DFT results

Formula & Space group & Functional & Remark & Formation energy [eV per atom] \\
\hline
ZrFe$_{4}$Pd & #216 & r²SCAN & - & -0.17 \\
Sr$_{2}$PdAgN & #123 & r²SCAN & - & -0.46 \\
MgYFe$_{4}$ & #216 & r2SCAN+rVV10 & - & 0.08 \\
HgHfPd & #129 & optB88-vdW & doubtful: it includes the strain energy of another functional's geometry & -0.38 \\
GaAlP2 & P21/m & SCAN & doubtful: it includes the strain energy of another functional's geometry & -0.39 \\
SrMgCd2Zn2 & P-3m1 & HSE & - & -0.20 \\
Pd$_{2}$AuAl$_{3}$ & #123 & GGA-PBEsol & - & -0.72 \\
ordered Cd$_{0.2}$Mg$_{0.6}$Zn$_{0.2}$S$_{0.2}$Te$_{0.8}$ & #8 & GGA-PBEsol & - & -0.72 \\